First-principles data

crystal; symmetry; theory; remark; energy relative to the composition-weighted average of KCl and CsCl in their Pm-3m forms [meV atom⁻¹]
CsKCl2; C2/m; DFT-PBE; doubtful: it includes the strain energy of another functional's geometry; 27.78